Q: What does r2SCAN give for a Ga atom (bonded to 5 O; to 4 O without the defect; 3.75 Å from the defect) at interstitial H (charge -1; as a hydroxyl; nearest metals Zn at 2.6 Å, In at 2.7 Å, In at 2.7 Å, Ga at 3.0 Å and Ga at 3.3 Å) in low-density a-InGaZnO4 model with ρ = 5.24 g·cm⁻³ (remark: not checked against measurements; a learned potential made the glass; metals trap two of the electrons, and in HSE06 such forms are almost never as stable as charge +1; includes a lasting rearrangement of the glass; without the cell's charged background, about 0.2 eV higher per unit of positive charge; with the core hole its sign may differ)?
A: The initial-state Ga 1s core-level shift (CLS) from the mean Ga binding energy in the defect-free film is -0.27 eV and the initial-state gallium 1s core-electron binding energy minus that of the same atom without the defect is -0.33 eV.